crystal	symmetry	system	theory	remark	result
hydroxylated β-Ga2O3(010), with 5.8 terminal OH and 5.8 bridging OH per nm²	-	reaction O-H* + O-Ga(OH)2* → (O)2Ga(OH)* + H2O (condensation; following O-H* + GaMe3 → O-GaMe2* + CH4 and then O-GaMe2* + H2O → O-GaMe(OH)* + CH4 and then O-GaMe(OH)* + H2O → O-Ga(OH)2* + CH4; the grafted Ga is bonded to one O and one OH of the surface), 1.37 nm² cell	r²SCAN+rVV10	may be largely strain	formed Ga-O bond length in the final state (FS) 1.84 angstrom
o-hafnium oxide	Pca2₁	point defect C_O, charge +1, at a 4-fold site of O, C1 symmetry, local vibrational mode: the only one, mainly a stretch of O-C	r2SCAN	its lab check passed, but had no case like this	change in harmonic wavenumber when the defect's carbon-12 atom is replaced by carbon-13 -22.3 cm-1; harmonic isotopic shift on replacing ¹⁶O with ¹⁸O at a site 1.46 Å from the defect's C -17.4 cm-1
amorphous In-Zn oxide (In:Zn = 5:1)	-	O atom (bonded to 2 In and 1 Zn; 3.86 Å from the defect) at interstitial H (charge -1; as a hydroxyl; nearest metals In at 2.4 Å, In at 2.7 Å, In at 2.8 Å, In at 2.8 Å and Zn at 3.2 Å)	LAK on r²SCAN geometries	such values missed their lab check; a learned potential made the glass; it may ionize in a larger cell; metals trap two of the electrons, and in HSE06 such forms are almost never as stable as charge +1; includes a lasting rearrangement of the glass	¹⁷O NMR quadrupolar coupling parameter C_Q 2.18 MHz
Pd(111) (clean surface)	-	O atom (bonded to H and C, and to Pd of the surface) of intact adsorbed EtOH, coverage = 0.95/nm2	r²SCAN on r²SCAN+rVV10 geometries	-	ground-state Bader charge of O -1.15 e; Q_Bader of O (final state, incl. core-hole charge) -0.81 e; adsorbate Bader electron gain in the core-hole state (overstates charge transfer) 0.38
hydroxylated α-Al₂O₃ substrate, (0001) face, bridging OH site density 15.3 nm⁻²	-	reaction O-H* + VO(OiPr)3 → O-VO(OiPr)2* + iPrOH (first ligand exchange), in-plane supercell area 1.37 nm²	ωB97M-V//r²SCAN+rVV10	not checked against measurements	precursor-state adsorption energy before reaction (negative = bound) -1.62 eV; reaction energy from separated reactants to separated products -0.66 eV; reaction energy for the lowest-energy site found, between separated reactants and separated products -0.81 eV; ΔE_rxn from the separated reactants to the adsorbed products, prior to desorption -0.94 eV; desorption energy of the gas-phase product 0.28 eV
2H-WSe2	P63/mmc	Cl on Se's site next to P on Se's site, 2H polytype, at the measured lattice, charge 0, C3v symmetry, atom: the defect's P, with 3 W as neighbours	r2SCAN	-	Einstein frequency along the stiffest axis (all other atoms fixed) 365 cm-1; Einstein wavenumber along the intermediate principal axis (all other atoms fixed) 332 cm-1; Einstein wavenumber along the softest principal axis (all other atoms fixed) 327 cm-1
reaction Ru(PF3)* → Ru* + PF3* on Ru(0001) precovered with 5.9 CO per nm²	-	slab cell with a surface area of 1.02 nm²	optB88-vdW//rev-vdW-DF2	this method puts whole depositions too far uphill; a bond is so stretched that an adsorbate may be little more than its pieces; a ligand is bound by another atom than usual	reaction energy relative to isolated adsorbed species, without coadsorbate interactions -0.20 eV
non-crystalline Ga-Zn oxide of metal composition Ga:Zn = 1:5	-	O atom (bonded to 1 Ga and 2 Zn; 3.78 Å from the defect) at interstitial H (charge -1; as H on metal; nearest metals Zn at 1.6 Å, Zn at 1.7 Å, Zn at 2.7 Å, Zn at 2.9 Å and Zn at 3.0 Å)	r2SCAN	such values missed their lab check; a learned potential made the glass; usually not the lowest form at this charge; includes a lasting rearrangement of the glass	¹⁷O NMR quadrupolar coupling parameter C_Q 5.35 MHz; electric field gradient asymmetry parameter 0.62
the aqueous cleavage of the Ga-P bond of Ga(OH)2(H2O)-PH2 (a cluster model of GaP) by HF	-	4 further explicit waters, etchant at 1 mol/L, a path on which the metal first binds the new group	ωB97M-V/SMD//B3LYP-D4	this method missed its lab check; includes the metal's uptake of water; the metal may hold too few waters	electronic energy of the first intermediate relative to the separated reactants (with the bond whole and no new group other than water on the metal) -50.2 kJ/mol
(0001) surface of β-Si₃N₄ covered by 6.0 NH₂ and 6.0 NH per nm²	-	reaction N-GaEt2* + NH3 → N-GaEt(NH2)* + C2H6 (co-reactant's ligand exchange; following N-H* + GaEt3 → N-GaEt2* + C2H6; the grafted Ga is bonded to one N and one NH2 of the surface), in-plane supercell area 1.50 nm²	RPBE//r²SCAN+rVV10	r2SCAN+rVV10 missed its lab check on barriers	barrier of the reverse reaction, largest rise from a local minimum to a saddle point 2.57 eV
fluorinated (1̄11) facet of m-ZrO₂ carrying 18.0 F per square nanometre	-	reaction Zr* + F* + CH3OH(g) → Zr(OCH3)* + HF(g) at a top Zr atom (originally bonded to 6 F; already out on the surface, 6.4 Å from its lattice site), rebuilt surface structure, A_cell = 1.33 nm²	rev-vdW-DF2//r²SCAN+rVV10	not checked against measurements; includes a rearrangement of the surface; the surface has many rebuilt forms, and lower ones may exist; the surface is metastable, as it has a lower form	ligand-uptake reaction energy 0.46 eV
alpha-gallium nitride	-	Zn_Ga–In_Ga, charge 0, spin 1/2, about Cs symmetry, nucleus: Ga with 4 N at 1.94 to 1.96 Å, 1.94 Å from the atom with the most spin	HSE06	the isotropic part lacks core polarization	gallium-69 hyperfine parameter along the principal axis of weakest coupling -70.0 MHz; ⁶⁹Ga A-tensor eigenvalue of intermediate magnitude -71.4 MHz; ⁶⁹Ga principal hyperfine coupling constant (largest in magnitude) -73.3 MHz